## A-type La2O3
r²SCAN results
theoretical minimum direct band gap: 4.363 eV
observed: La2O3 (C-form, Ia-3): optical gap = 5.6 eV (film, onset of strong absorption, UV absorption edge)

## Hg3Zn5S8 [Pm, No. 6]
Stillinger-Weber (force field) results
min. optical phonon freq. at Γ (imag. as negative): 45.47 cm⁻¹